Simulation summary

With r2SCAN shifted to the HSE06 gap, we obtain for EuNaPS4 in #11 a computed onset above band gap of 0.12 eV, an onset of direct absorption at 10 per μm of 5.30 eV, a direct absorption at 589 nm of 0.00 per μm and an efficiency of an ideal solar cell 0.5 μm thick by direct absorption of 17.6 %.
Calculations on Zr2Ti3Bi2 in C2/m with r²SCAN yield a mean Bader charge (Zr) of 0.68 e, a mean Bader charge (Ti) of 0.57 e and a mean Bader charge (Bi) of -1.54 e.
Calculations on C15H10ClNOS2 in #2 with r2SCAN+rVV10 yield a quadrupole coupling size (N) of 4.07 MHz, a highest NQR line (N) of 3.24 MHz, a field gradient Vzz (Cl) of 34.5 ×10²¹ V/m², a field gradient's asymmetry (Cl) of 0.13, a quadrupole coupling size (Cl) of 68.1 MHz and a highest NQR line (Cl) of 34.1 MHz.
With r²SCAN, we obtain for AlCo2Gd2 in #71 a nearest neighbours (Co–Co) of 2.30 Å, a nearest neighbours (Co–Al) of 2.57 Å and a nearest neighbours (Gd–Co) of 2.96 Å.
Calculations on HgCdSnSe4 in I-4 with r2SCAN+rVV10 yield an electron mass (in the ab plane) of 0.11 m_e and an electron mass (along c) of 0.13 m_e.
Calculations on Ge2Y3Zn3 in #63 with r²SCAN yield a states at the Fermi level per eV per atom of its element (Y 4d) of 0.89, a states at the Fermi level per eV per atom of its element (Zn 3d) of 0.013, a states at the Fermi level per eV per atom of its element (Ge 4s) of 0.006 and a states at the Fermi level per eV per atom of its element (Ge 4p) of 0.11.
With r²SCAN, we obtain for F5LaRa in #15 a field gradient Vzz (Ra) of 12.1 ×10²¹ V/m², a field gradient's asymmetry (Ra) of 0.78, a field gradient Vzz (La) of 9.94 ×10²¹ V/m², a field gradient's asymmetry (La) of 0.37, a quadrupole coupling size (La) of 49.5 MHz and a highest NQR line (La) of 10.5 MHz.
With r²SCAN, we obtain for Ti3VS4 in P2/m a states at the Fermi level of 0.57 per eV per atom.
Calculations on SrAg5Al2 in Immm with r²SCAN yield an elastic constant (C11) of 77.5 GPa, an elastic constant (C12) of 59.7 GPa, an elastic constant (C13) of 47.5 GPa, an elastic constant (C22) of 113 GPa, an elastic constant (C23) of 58.9 GPa and an elastic constant (C33) of 92.3 GPa.
Calculations on IrLa3Pt2Sn3 in #189 with r²SCAN yield a resistivity times mean free path along worst axis of 42.0 ×10⁻¹⁶ Ω m².
Calculations on C18H17N3O2 in #2 with r2SCAN+rVV10 shifted to the HSE06 gap yield an onset of direct absorption at 1 per μm of 3.22 eV, a computed onset above band gap of 0.01 eV, an onset of direct absorption at 10 per μm of 3.22 eV, a direct absorption at 589 nm of 0.00 per μm and an efficiency of an ideal solar cell 0.5 μm thick by direct absorption of 1.9 %.
With r2SCAN+rVV10 shifted to the HSE06 gap, we obtain for AlBr3·6H2O in #167 a refractive index at 589 nm (across c) of 1.66 and a refractive index at 589 nm (along c) of 1.59. Measurements on AlBr3·6H2O (R-3c) find a refractive index of 1.605 (at 589 nm, in the basal plane) and a refractive index of 1.555 (at 589 nm, along c).
Calculations on Fe4ScV in #216 with r²SCAN yield a volume of 13.8 Å³ per atom.
With r²SCAN, we obtain for AgFeNi6 in #123 an absorption of a small sphere in water (400 to 700 nm) of 15 μm²/μm³ and an absorption of a small sphere in water (700 to 1350 nm) of 3.5 μm²/μm³.
With r2SCAN+U, we obtain for inverse spinel nickel aluminate in #91 an elastic constant (C11) of 409 GPa, an elastic constant (C12) of 114 GPa, an elastic constant (C13) of 167 GPa, an elastic constant (C33) of 337 GPa, an elastic constant (C44) of 145 GPa and an elastic constant (C66) of 93.7 GPa.
Calculations on CaNiCrO(PO4)2 in Pnma with HSE yield a computed band gap of 2.69 eV.